DFT results

Calculations on Cu3MoTe4 (P-43m, #215) with r²SCAN+rVV10 (remark: metallic, and in good metals electrons carry most of the heat) yield a bulk over shear modulus of 1.66, a longitudinal sound speed of 2.90 km/s, a transverse sound speed of 1.68 km/s, a mean sound speed of 1.86 km/s, a Debye temperature of 189 K and a minimum lattice thermal conductivity of 0.40 W/(m K).